Within LAK on r2SCAN geometries, F-43m AlAs containing 6.8×10²⁰ cm⁻³ of C_Al defects (3.12% of Al sites) (non-SOC calculation, ordered array of neutral impurities, host at its undoped r2SCAN lattice constants) (remark: not checked against measurements; a negative gap means that bands overlap) is found to have a calculated gap between occupied and unoccupied bands of the doped supercell at the sampled k-points of -0.040 eV.